At the r2SCAN+rVV10//rev-vdW-DF2 level, the reaction Al(hfac)(CH3)* → Al(hfac)* + CH3* on Ru(0001) (hfac: hexafluoroacetylacetonate) (remark: the same calculation in rev-vdW-DF2 missed its lab check) shows an activation barrier from the adsorbed reactant of 0.85 eV. At the RPBE//rev-vdW-DF2 level, CH2CO* dissociation into CH2* and CO* on Mo(110) shows an activation barrier from the adsorbed reactant of 0.66 eV and an energy of the transition state relative to the gas-phase reactant of -1.19 eV.